At the HSE06 level, CoNi3Se4 (space group No. 215) (-1% biaxial strain in the (110) plane) (remark: doubtful) shows a calculated energy band gap of 0.00 eV. According to HSE06, TiPtNi2Al4 (space group No. 160) has an average volume per atom of 13.7 A^3/atom.